Relaxed structures from a DFT study of interstitial C near the interface of Al2O3 on 4H-SiC(0001)

They can include metastable forms and reference structures, such as a clean host or a free molecule. Learned potentials proposed many of the starting structures, and made any amorphous part.

A periodic cell (Al50C76H4O81Si75, charge +2), relaxed in r2SCAN:
286
Lattice="11.0974 0 0 -0.4268 11.0892 0 0.2194 0.2714 24.2736" pbc="T T T"
C 8.179 0.79 0.122
C 10.323 3.07 0.228
C 7.312 3.737 0.224
C 4.277 4.428 0.179
C 6.483 6.647 0.231
C 0.44 8.201 0.207
C 5.586 9.621 0.18
C 0.059 0.083 0.293
C 5.171 1.506 0.315
C 3.427 7.497 0.266
C 8.679 8.908 0.258
C 2.586 10.465 0.292
C 2.21 2.327 0.38
C 1.289 5.227 0.387
C 9.457 5.97 0.432
Si 6.484 0.258 0.802
Si 8.603 2.511 0.797
Si 5.603 3.259 0.843
Si 4.737 6.177 0.763
Si 6.891 8.391 0.79
Si 0.455 1.831 0.887
Si 7.727 5.439 0.908
Si 1.701 7.006 0.867
Si 3.921 9.194 0.895
Si 0.87 9.889 0.888
Si 8.999 10.675 0.855
Si 3.488 1.062 0.985
Si 2.634 4.044 1.007
Si 9.913 7.69 0.985
Si 10.7 4.73 1.059
C 6.462 0.285 2.727
C 8.593 2.508 2.733
C 4.728 6.212 2.707
C 6.901 8.427 2.715
C 3.464 1.046 2.831
C 0.483 1.791 2.785
C 5.594 3.255 2.753
C 7.725 5.458 2.795
C 1.742 6.956 2.777
C 9.874 7.696 2.843
C 3.882 9.189 2.773
C 0.905 9.914 2.782
C 9.016 10.656 2.759
C 2.61 4.011 2.854
C 10.709 4.728 2.89
Si 1.747 0.545 3.42
Si 9.86 1.289 3.397
Si 6.884 2.015 3.365
Si 3.905 2.776 3.436
Si 8.987 4.22 3.435
Si 6.01 4.981 3.385
Si 3.038 5.747 3.413
Si 8.154 7.191 3.405
Si 5.178 7.934 3.352
Si 2.177 8.678 3.408
Si 10.29 9.428 3.42
Si 7.309 10.151 3.376
Si 4.336 10.897 3.407
Si 0.901 3.498 3.463
Si 0.05 6.465 3.46
C 1.747 0.54 5.318
C 9.858 1.285 5.305
C 6.871 2.014 5.281
C 3.891 2.762 5.325
C 0.899 3.494 5.345
C 8.995 4.227 5.326
C 6.01 4.977 5.291
C 3.031 5.729 5.312
C 0.042 6.456 5.34
C 8.149 7.194 5.303
C 5.166 7.933 5.269
C 2.174 8.673 5.307
C 10.286 9.424 5.316
C 7.298 10.149 5.287
C 4.313 10.892 5.303
Si 6.446 0.292 5.912
Si 3.458 1.033 5.924
Si 0.465 1.768 5.94
Si 8.568 2.505 5.929
Si 5.603 3.251 5.919
Si 2.608 3.998 5.933
Si 10.705 4.726 5.947
Si 7.718 5.47 5.922
Si 4.742 6.213 5.913
Si 1.746 6.949 5.939
Si 9.855 7.694 5.931
Si 6.869 8.424 5.91
Si 3.885 9.162 5.91
Si 0.896 9.902 5.933
Si 8.999 10.649 5.924
C 6.425 0.285 7.813
C 3.447 1.032 7.828
C 0.463 1.762 7.838
C 8.558 2.502 7.829
C 5.601 3.249 7.822
C 2.605 3.992 7.827
C 10.702 4.721 7.839
C 7.725 5.472 7.813
C 4.742 6.206 7.806
C 1.736 6.936 7.829
C 9.853 7.695 7.821
C 6.862 8.419 7.804
C 3.874 9.156 7.814
C 0.895 9.891 7.834
C 8.992 10.646 7.824
Si 8.119 0.775 8.447
Si 5.157 1.527 8.434
Si 2.17 2.274 8.437
Si 10.265 2.99 8.446
Si 4.319 4.483 8.431
Si 6.449 6.694 8.448
Si 3.447 7.419 8.423
Si 8.561 8.915 8.443
Si 5.586 9.64 8.435
Si 2.598 10.392 8.438
Si 10.708 11.117 8.448
Si 7.303 3.764 8.455
Si 1.315 5.21 8.455
Si 9.426 5.975 8.451
Si 0.458 8.165 8.465
C 10.243 2.974 10.345
C 4.324 4.474 10.33
C 9.442 5.992 10.333
C 6.455 6.687 10.347
C 3.429 7.395 10.308
C 8.549 8.919 10.333
C 5.565 9.619 10.337
C 8.073 0.762 10.358
C 5.135 1.537 10.361
C 2.168 2.288 10.375
C 7.308 3.782 10.379
C 1.313 5.189 10.367
C 0.465 8.156 10.39
C 2.602 10.393 10.382
C 10.71 11.099 10.354
Si 3.424 1.045 10.874
Si 0.443 1.754 10.9
Si 8.522 2.484 10.914
Si 5.613 3.27 10.927
Si 10.678 4.721 10.95
Si 4.751 6.203 10.932
Si 3.873 9.089 10.886
Si 8.96 10.638 10.908
Si 6.351 0.241 10.979
Si 2.631 4.025 10.96
Si 7.772 5.526 11.036
Si 1.737 6.896 10.958
Si 9.83 7.712 10.988
Si 6.849 8.401 10.993
Si 0.901 9.869 10.988
H 0.52 1.688 12.388
H 4.716 6.193 12.424
O 10.596 4.698 12.54
O 3.82 8.963 12.546
O 6.018 0.19 12.604
O 8.399 2.419 12.581
O 5.635 3.225 12.609
O 2.853 4.142 12.641
O 1.846 6.846 12.633
O 6.824 8.3 12.615
O 1.018 9.72 12.649
O 9 10.717 12.55
O 7.991 5.691 12.683
O 9.682 7.917 12.654
O 3.284 1.326 12.776
Al 8.019 7.411 13.589
Al 2.152 8.393 13.636
Al 4.631 10.174 13.567
Al 9.527 1.09 13.722
C 2.365 1.175 13.715
Al 4.142 3.209 13.662
Al 9.336 4.206 13.658
Al 9.951 9.446 13.711
Al 6.921 2.436 13.835
Al 2.558 5.509 13.928
O 10.322 2.661 14.097
O 10.402 11.115 14.396
O 2.306 2.248 14.461
O 7.942 1.047 14.602
O 7.765 3.816 14.621
O 8.555 8.932 14.648
O 2.961 9.914 14.552
Al 1.014 10.616 14.574
O 5.184 2.091 14.679
O 2.905 7.104 14.75
O 4.01 4.591 14.796
O 0.482 8.834 14.768
Al 0.647 2.994 15.014
O 1.273 4.668 14.961
O 9.785 5.265 15.068
O 5.381 10.236 15.185
O 7.599 6.811 15.269
Al 7.948 5.152 15.798
Al 6.782 11.178 15.838
Al 0.134 5.58 16.021
Al 3.936 9.576 16.13
Al 4.824 1.492 16.285
Al 8.128 8.388 16.285
Al 4.501 4.493 16.495
Al 2.863 7.19 16.519
O 0.712 10.757 16.473
O 11.091 2.444 16.582
O 1 6.961 16.623
Al 0.4 8.665 16.654
O 6.298 4.409 16.799
O 6.467 1.407 16.898
O 4.574 7.973 16.869
O 2.374 8.92 16.858
O 3.56 11.167 16.9
O 7.449 10.045 16.973
O 9.724 8.476 17.136
O 4.072 2.848 17.152
O 8.954 5.107 17.341
O 3.273 5.58 17.316
Al 0.316 0.958 17.486
O 0.4 4.754 17.64
Al 6.921 2.962 17.744
O 7.311 7.455 17.748
Al 10.107 3.612 17.765
Al 2.012 10.522 17.765
O 8.613 2.639 18.037
O 1.926 1.144 18.293
Al 5.651 7.784 18.275
Al 8.676 6.503 18.399
Al 1.914 5.204 18.469
O 9.751 11.254 18.498
Al 3.321 2.173 18.621
O 0.601 9.113 18.567
Al 7.143 10.339 18.73
O 5.564 9.51 18.897
Al 9.931 9.114 18.996
O 10.693 2.646 19.21
O 2.408 3.593 19.24
O 2.72 10.058 19.29
Al 9.222 1.473 19.376
O 6.204 3.479 19.372
O 9.857 7.271 19.439
O 7.431 0.859 19.529
O 4.651 1.208 19.456
O 5.374 6.474 19.556
O 8.22 9.325 19.622
O 1.714 6.491 19.7
Al 4.324 10.48 19.701
O 8.159 5.526 19.782
Al 1.817 8.479 19.805
Al 6.498 5.139 19.981
Al 1.035 2.872 20.146
Al 5.939 2.075 20.48
O 3.435 8.203 20.568
Al 9.457 6.308 20.949
O 10.235 9.723 20.935
O 1.553 1.377 21.019
Al 4.421 6.936 21.107
O 9.658 1.186 21.181
O 0.68 4.219 21.19
Al 8.546 9.204 21.422
Al 11.189 0.278 21.486
Al 1.512 5.85 21.455
O 1.393 9.113 21.497
O 4.532 10.373 21.457
O 4.431 2.574 21.596
O 3.423 5.498 21.61
O 8.296 7.417 21.718
O 7.227 2.355 21.798
O 6.464 5.162 21.804
O -0.058 6.87 21.754
O 5.749 7.915 21.868
O 9.263 4.709 22.029
O 7.295 10.39 21.954
Al 3.001 1.449 22.137
Al 3.043 9.354 22.054
Al 8.297 0.967 22.377
Al 7.674 3.972 22.538
Al 0.024 8.545 22.533
Al 5.785 9.633 22.493
Al 3.938 4.082 22.622
Al 6.899 6.807 22.581
Al 10.853 4.212 22.749
O 2.758 10.964 23.041
O 0.407 0.373 23.14
O 3.509 8.015 23.099
O 9.389 9.172 23.115
O 2.607 2.826 23.175
O 1.237 5.26 23.231
H 5.365 1.769 23.495
H 9.727 6.288 23.619

A periodic cell (Al50C76H4O81Si75, charge +2), relaxed in r2SCAN:
286
Lattice="11.0974 0 0 -0.4268 11.0892 0 0.2194 0.2714 24.2736" pbc="T T T"
C 8.17 0.788 0.13
C 10.313 3.066 0.228
C 7.303 3.736 0.226
C 4.269 4.428 0.182
C 6.473 6.647 0.235
C 0.431 8.198 0.213
C 5.577 9.62 0.185
C 0.049 0.08 0.303
C 5.162 1.506 0.319
C 3.42 7.495 0.271
C 8.67 8.906 0.263
C 2.578 10.463 0.299
C 2.202 2.325 0.383
C 1.279 5.221 0.381
C 9.447 5.969 0.432
Si 6.474 0.257 0.808
Si 8.594 2.51 0.801
Si 5.595 3.259 0.846
Si 4.729 6.176 0.769
Si 6.882 8.391 0.795
Si 0.446 1.829 0.891
Si 7.719 5.439 0.911
Si 1.693 7.002 0.867
Si 3.913 9.192 0.901
Si 0.861 9.887 0.894
Si 8.99 10.673 0.862
Si 3.48 1.061 0.99
Si 2.625 4.043 1.008
Si 9.903 7.688 0.99
Si 10.691 4.728 1.057
C 6.453 0.286 2.73
C 8.584 2.51 2.734
C 4.72 6.213 2.709
C 6.892 8.429 2.718
C 3.456 1.048 2.834
C 0.475 1.793 2.787
C 5.586 3.257 2.755
C 7.717 5.46 2.796
C 1.734 6.955 2.776
C 9.866 7.696 2.845
C 3.874 9.19 2.777
C 0.896 9.915 2.785
C 9.007 10.657 2.762
C 2.602 4.013 2.854
C 10.701 4.729 2.888
Si 1.738 0.548 3.422
Si 9.852 1.292 3.398
Si 6.875 2.017 3.367
Si 3.897 2.778 3.438
Si 8.979 4.223 3.435
Si 6.002 4.983 3.388
Si 3.03 5.749 3.415
Si 8.145 7.193 3.408
Si 5.17 7.935 3.355
Si 2.169 8.679 3.409
Si 10.281 9.43 3.422
Si 7.299 10.153 3.38
Si 4.327 10.899 3.412
Si 0.893 3.5 3.463
Si 0.042 6.467 3.46
C 1.739 0.546 5.317
C 9.851 1.29 5.304
C 6.863 2.017 5.282
C 3.883 2.766 5.325
C 0.892 3.499 5.343
C 8.987 4.232 5.325
C 6.002 4.983 5.292
C 3.025 5.734 5.312
C 0.035 6.461 5.339
C 8.14 7.2 5.304
C 5.159 7.938 5.27
C 2.167 8.677 5.306
C 10.276 9.428 5.314
C 7.289 10.153 5.288
C 4.305 10.896 5.306
Si 6.437 0.295 5.914
Si 3.448 1.038 5.927
Si 0.459 1.774 5.94
Si 8.56 2.509 5.928
Si 5.595 3.256 5.918
Si 2.601 4.004 5.933
Si 10.698 4.731 5.944
Si 7.71 5.475 5.922
Si 4.735 6.219 5.915
Si 1.74 6.955 5.939
Si 9.846 7.699 5.93
Si 6.86 8.43 5.913
Si 3.878 9.165 5.912
Si 0.886 9.907 5.929
Si 8.991 10.655 5.924
C 6.417 0.29 7.816
C 3.437 1.039 7.83
C 0.458 1.773 7.835
C 8.55 2.507 7.825
C 5.594 3.256 7.819
C 2.6 4.003 7.826
C 10.696 4.729 7.834
C 7.718 5.48 7.81
C 4.735 6.216 7.809
C 1.732 6.946 7.827
C 9.844 7.702 7.816
C 6.853 8.428 7.808
C 3.867 9.161 7.814
C 0.884 9.898 7.824
C 8.983 10.654 7.821
Si 8.111 0.781 8.446
Si 5.149 1.534 8.431
Si 2.163 2.289 8.441
Si 10.256 2.999 8.44
Si 7.298 3.771 8.45
Si 4.315 4.493 8.428
Si 9.42 5.982 8.447
Si 3.441 7.429 8.432
Si 8.555 8.923 8.441
Si 5.575 9.647 8.444
Si 2.585 10.392 8.433
Si 10.701 11.127 8.441
Si 1.308 5.223 8.451
Si 6.445 6.702 8.45
Si 0.45 8.174 8.457
C 10.233 2.988 10.331
C 4.326 4.489 10.323
C 9.439 5.999 10.328
C 6.455 6.696 10.348
C 3.423 7.409 10.326
C 8.544 8.929 10.33
C 10.7 11.116 10.339
C 8.065 0.769 10.359
C 5.127 1.547 10.353
C 2.163 2.31 10.384
C 7.306 3.791 10.37
C 1.307 5.208 10.36
C 0.455 8.168 10.373
C 5.552 9.628 10.356
C 2.583 10.394 10.358
Si 3.411 1.042 10.851
Si 0.428 1.771 10.899
Si 8.518 2.492 10.906
Si 5.613 3.28 10.911
Si 10.677 4.729 10.94
Si 4.753 6.217 10.934
Si 3.851 9.109 10.904
Si 8.957 10.648 10.903
Si 6.34 0.256 10.984
Si 2.631 4.059 10.955
Si 7.774 5.532 11.035
Si 1.721 6.916 10.962
Si 9.828 7.719 10.976
Si 6.849 8.409 10.999
Si 0.875 9.882 10.978
H 0.44 1.726 12.375
H 4.733 6.212 12.426
O 10.618 4.696 12.533
O 9.018 10.724 12.546
O 5.987 0.232 12.61
O 8.394 2.418 12.573
O 5.665 3.248 12.595
O 2.881 4.262 12.625
O 1.797 6.889 12.643
O 9.702 7.913 12.643
O 6.85 8.295 12.616
O 3.75 9.036 12.577
O 0.907 9.711 12.646
O 3.083 0.92 12.66
O 8.012 5.688 12.682
C 2.922 1.816 13.567
Al 8.06 7.427 13.58
Al 2.06 8.46 13.648
Al 4.513 10.296 13.569
Al 9.525 1.082 13.713
Al 4.24 3.34 13.68
Al 9.356 4.222 13.653
Al 10.022 9.462 13.681
Al 6.958 2.448 13.84
Al 2.534 5.55 13.918
O 10.294 2.661 14.096
O 10.408 11.135 14.412
O 1.98 1.528 14.467
O 7.948 1.043 14.604
O 7.791 3.833 14.625
O 8.616 8.933 14.64
O 2.847 10.048 14.581
O 5.276 2.17 14.725
O 2.864 7.152 14.746
O 4.02 4.665 14.826
O 0.485 8.881 14.823
Al 0.98 10.698 14.793
Al 0.636 2.868 15.003
O 1.316 4.541 14.959
O 9.824 5.271 15.066
O 5.305 10.309 15.181
O 7.628 6.818 15.261
Al 7.984 5.166 15.795
Al 6.769 11.181 15.832
Al 0.182 5.51 16.016
Al 3.893 9.616 16.142
Al 4.849 1.502 16.295
Al 8.143 8.388 16.267
Al 4.518 4.513 16.52
Al 2.863 7.204 16.519
O 11.064 2.418 16.586
O 1.005 6.926 16.614
O 0.65 10.784 16.591
Al 0.383 8.625 16.7
O 6.312 4.417 16.819
O 6.484 1.402 16.931
O 4.556 8.005 16.86
O 2.345 8.936 16.87
O 3.534 11.2 16.931
O 7.429 10.031 16.955
O 4.075 2.859 17.15
O 9.713 8.451 17.163
O 8.977 5.104 17.342
O 3.284 5.599 17.332
Al 0.289 1.018 17.625
O 0.425 4.722 17.656
O 7.301 7.447 17.734
Al 6.928 2.971 17.764
Al 10.113 3.604 17.767
Al 1.987 10.534 17.815
O 8.616 2.657 18.106
Al 5.646 7.788 18.263
O 1.937 1.162 18.355
Al 8.68 6.513 18.392
Al 1.931 5.201 18.485
O 9.714 11.214 18.546
Al 3.348 2.181 18.631
O 0.591 9.087 18.596
Al 7.139 10.327 18.725
O 5.553 9.51 18.893
Al 9.915 9.119 19.022
O 10.759 2.546 19.153
O 2.437 3.599 19.261
O 2.711 10.054 19.319
Al 9.199 1.451 19.409
O 6.192 3.478 19.384
O 7.424 0.84 19.545
O 4.659 1.204 19.464
O 9.852 7.269 19.453
O 5.365 6.477 19.551
O 8.193 9.3 19.633
O 1.708 6.484 19.71
Al 4.322 10.478 19.71
O 8.152 5.527 19.772
Al 1.806 8.465 19.829
Al 6.492 5.145 19.979
Al 1.062 2.851 20.144
Al 5.934 2.073 20.494
O 3.424 8.196 20.58
O 10.216 9.727 20.939
O 1.551 1.366 21.041
Al 9.447 6.302 20.952
Al 4.416 6.932 21.11
O 9.654 1.204 21.2
O 0.658 4.201 21.173
Al 8.531 9.195 21.432
Al 11.18 0.276 21.5
Al 1.5 5.836 21.458
O 1.379 9.108 21.512
O 4.525 10.369 21.464
O 4.427 2.568 21.603
O 3.416 5.492 21.612
O 8.289 7.407 21.728
O 7.221 2.352 21.805
O 6.456 5.162 21.802
O 11.032 6.861 21.76
O 5.744 7.913 21.869
O 9.254 4.699 22.024
O 7.289 10.389 21.965
Al 3.002 1.442 22.15
Al 3.033 9.351 22.062
Al 8.288 0.965 22.393
Al 7.664 3.971 22.542
Al 0.014 8.534 22.547
Al 5.778 9.63 22.5
Al 3.932 4.08 22.627
Al 6.889 6.804 22.587
Al 10.841 4.196 22.744
O 2.75 10.959 23.048
O 3.506 8.013 23.104
O 9.38 9.165 23.12
O 0.393 0.364 23.151
O 2.602 2.823 23.179
O 1.229 5.242 23.224
H 5.358 1.768 23.498
H 9.718 6.287 23.618

A periodic cell (Al50C76H4O81Si75, charge +2), relaxed in r2SCAN:
286
Lattice="11.0974 0 0 -0.4268 11.0892 0 0.2194 0.2714 24.2736" pbc="T T T"
C 8.166 0.8 0.126
C 10.309 3.079 0.232
C 7.298 3.748 0.229
C 4.265 4.44 0.184
C 6.471 6.658 0.234
C 0.428 8.211 0.21
C 5.574 9.631 0.187
C 0.046 0.094 0.303
C 5.157 1.519 0.321
C 3.416 7.507 0.281
C 8.667 8.918 0.259
C 2.576 10.474 0.298
C 2.198 2.337 0.385
C 1.275 5.234 0.382
C 9.442 5.981 0.434
Si 6.469 0.27 0.804
Si 8.589 2.522 0.8
Si 5.589 3.272 0.848
Si 4.725 6.189 0.771
Si 6.878 8.402 0.794
Si 0.442 1.843 0.892
Si 7.713 5.452 0.912
Si 1.688 7.015 0.869
Si 3.909 9.205 0.903
Si 0.858 9.899 0.891
Si 8.985 10.686 0.857
Si 3.474 1.074 0.991
Si 2.62 4.057 1.008
Si 9.899 7.702 0.986
Si 10.686 4.742 1.056
C 6.443 0.303 2.729
C 8.575 2.526 2.736
C 4.71 6.228 2.715
C 6.882 8.443 2.719
C 3.446 1.064 2.837
C 0.467 1.81 2.79
C 5.576 3.274 2.759
C 7.707 5.476 2.8
C 1.725 6.971 2.782
C 9.856 7.711 2.845
C 3.865 9.206 2.78
C 0.888 9.93 2.786
C 8.998 10.673 2.761
C 2.593 4.029 2.858
C 10.693 4.746 2.891
Si 1.729 0.563 3.421
Si 9.842 1.309 3.395
Si 6.864 2.034 3.367
Si 3.886 2.795 3.441
Si 8.97 4.242 3.435
Si 5.991 5.001 3.393
Si 3.02 5.765 3.42
Si 8.135 7.209 3.409
Si 5.159 7.951 3.36
Si 2.16 8.694 3.412
Si 10.272 9.445 3.417
Si 7.287 10.167 3.374
Si 4.316 10.914 3.411
Si 0.884 3.519 3.465
Si 0.033 6.484 3.462
C 1.724 0.564 5.321
C 9.836 1.311 5.306
C 6.846 2.039 5.283
C 3.867 2.786 5.332
C 0.879 3.522 5.349
C 8.975 4.258 5.327
C 5.986 5.004 5.298
C 3.009 5.751 5.324
C 0.023 6.482 5.345
C 8.125 7.219 5.309
C 5.141 7.955 5.278
C 2.154 8.693 5.314
C 10.264 9.446 5.311
C 7.271 10.17 5.28
C 4.288 10.913 5.305
Si 6.42 0.313 5.909
Si 3.437 1.056 5.927
Si 0.446 1.797 5.929
Si 8.542 2.537 5.919
Si 5.578 3.28 5.928
Si 2.588 4.023 5.946
Si 10.685 4.757 5.946
Si 7.692 5.496 5.929
Si 4.717 6.237 5.93
Si 9.831 7.719 5.932
Si 6.841 8.449 5.915
Si 3.863 9.186 5.922
Si 0.874 9.922 5.927
Si 8.97 10.67 5.905
Si 1.727 6.973 5.952
C 6.397 0.311 7.798
C 3.427 1.056 7.828
C 0.442 1.8 7.845
C 8.527 2.543 7.816
C 5.57 3.283 7.826
C 10.682 4.761 7.843
C 7.693 5.502 7.82
C 4.707 6.235 7.826
C 1.716 6.966 7.849
C 9.827 7.723 7.821
C 6.827 8.45 7.808
C 3.846 9.188 7.827
C 0.867 9.918 7.829
C 8.953 10.671 7.797
C 2.58 4.021 7.851
Si 8.086 0.813 8.415
Si 5.14 1.556 8.442
Si 2.178 2.297 8.436
Si 10.222 3.042 8.407
Si 8.526 8.939 8.436
Si 10.662 11.137 8.38
Si 7.263 3.797 8.471
Si 4.295 4.512 8.466
Si 1.294 5.245 8.486
Si 9.391 6.005 8.454
Si 6.414 6.727 8.46
Si 3.427 7.46 8.459
Si 0.432 8.19 8.467
Si 5.554 9.676 8.455
Si 2.572 10.425 8.456
C 8.052 0.817 10.294
C 5.123 1.562 10.323
C 10.212 3.026 10.335
C 9.403 6.018 10.329
C 6.413 6.722 10.347
C 8.516 8.949 10.318
C 10.642 11.151 10.289
C 2.16 2.29 10.425
C 7.269 3.81 10.4
C 4.283 4.496 10.371
C 1.288 5.232 10.41
C 3.411 7.449 10.354
C 0.432 8.195 10.402
C 5.53 9.669 10.365
C 2.547 10.433 10.385
Si 0.415 1.797 10.552
Si 8.487 2.513 10.905
Si 0.82 9.937 10.882
Si 8.888 10.679 10.872
Si 6.364 0.305 10.968
Si 3.468 1.049 11.015
Si 5.57 3.272 10.981
Si 2.591 4.034 11.01
Si 10.645 4.775 10.967
Si 7.721 5.561 11.048
Si 4.72 6.233 10.964
Si 1.726 6.951 11.008
Si 9.789 7.733 10.972
Si 6.813 8.437 11.01
Si 3.828 9.157 10.95
O 10.518 4.696 12.545
H 4.681 6.216 12.458
O 8.896 10.802 12.471
O 6.207 0.323 12.607
O 8.427 2.434 12.577
O 5.557 3.163 12.648
O 9.682 7.852 12.633
O 6.836 8.32 12.615
O 3.716 9.202 12.612
O 0.598 9.923 12.594
H 0.816 0.91 12.735
O 3.637 1.078 12.69
O 2.756 4.003 12.689
O 7.883 5.747 12.669
O 1.854 6.926 12.673
C 0.494 11.14 13.426
Al 4.378 10.72 13.5
Al 9.446 1.05 13.645
Al 7.991 7.39 13.57
Al 3.921 2.811 13.703
Al 9.412 4.02 13.71
Al 6.863 2.38 13.793
Al 2.182 8.371 13.813
Al 10.143 9.187 13.795
O 10.489 2.506 13.99
Al 2.649 5.391 13.992
O 10.401 10.988 14.223
O 7.968 1.052 14.63
O 7.791 3.743 14.602
O 8.633 8.885 14.64
O 2.905 10.048 14.636
O 5.187 1.909 14.69
O 0.528 8.609 14.729
O 3.995 4.382 14.788
O 2.999 7.037 14.787
O 2.343 1.979 14.907
Al 2.066 0.204 14.972
Al 0.789 2.878 15.031
O 1.306 4.609 14.96
O 9.826 5.115 15.101
O 5.298 10.358 15.133
O 7.649 6.773 15.269
Al 7.977 5.098 15.772
Al 6.754 11.162 15.809
Al 0.184 5.505 16.021
Al 3.978 9.583 16.127
Al 4.836 1.444 16.335
Al 8.16 8.356 16.269
Al 4.521 4.422 16.471
O 0.721 10.824 16.49
O 11.023 2.416 16.558
Al 2.917 7.158 16.555
Al 0.445 8.596 16.595
O 1.056 6.884 16.671
O 6.324 4.372 16.775
O 2.378 8.897 16.828
O 6.484 1.369 16.938
O 4.6 7.988 16.884
O 7.425 10.004 16.932
O 3.508 11.151 16.934
O 9.768 8.473 17.109
O 4.151 2.817 17.222
O 8.957 5.08 17.345
O 3.324 5.54 17.319
Al 0.31 1.021 17.583
Al 10.102 3.583 17.738
O 0.417 4.699 17.655
O 7.339 7.441 17.744
Al 6.919 2.941 17.753
Al 1.968 10.471 17.829
O 8.61 2.636 18.093
Al 5.686 7.777 18.28
O 1.937 1.125 18.36
Al 8.69 6.476 18.394
Al 1.932 5.187 18.456
O 9.739 11.203 18.505
O 0.629 9.123 18.557
Al 3.343 2.155 18.65
Al 7.152 10.327 18.702
O 5.579 9.497 18.906
Al 9.939 9.124 18.96
O 10.754 2.54 19.146
O 2.428 3.583 19.253
O 2.747 10.015 19.31
Al 9.213 1.439 19.386
O 6.209 3.471 19.385
O 9.867 7.272 19.423
O 7.437 0.829 19.541
O 4.663 1.185 19.486
O 5.392 6.469 19.557
O 8.227 9.315 19.607
O 1.718 6.474 19.692
Al 4.344 10.465 19.715
O 8.171 5.519 19.788
Al 1.821 8.451 19.821
Al 6.509 5.13 19.982
Al 1.05 2.852 20.137
Al 5.941 2.071 20.493
O 3.425 8.169 20.596
Al 9.461 6.312 20.942
O 10.236 9.725 20.943
O 1.555 1.371 21.04
Al 4.434 6.915 21.106
O 9.66 1.192 21.187
O 0.661 4.202 21.175
Al 1.51 5.835 21.444
Al 8.544 9.204 21.408
Al 11.189 0.278 21.497
O 1.391 9.111 21.502
O 4.529 10.354 21.47
O 4.431 2.571 21.607
O 3.422 5.486 21.61
O -0.054 6.869 21.746
O 8.298 7.417 21.714
O 7.226 2.353 21.806
O 6.464 5.164 21.806
O 5.748 7.908 21.874
O 9.258 4.71 22.035
O 7.294 10.385 21.958
Al 3.002 1.447 22.148
Al 3.041 9.343 22.06
Al 8.293 0.963 22.381
Al 7.671 3.973 22.543
Al 0.015 8.547 22.53
Al 5.785 9.625 22.501
Al 3.935 4.08 22.628
Al 6.904 6.808 22.584
Al 10.845 4.205 22.744
O 2.752 10.963 23.048
O 3.505 8.018 23.118
O 9.379 9.175 23.117
O 0.393 0.386 23.152
O 2.603 2.828 23.181
O 1.228 5.254 23.224
H 5.351 1.784 23.5
H 9.711 6.296 23.62
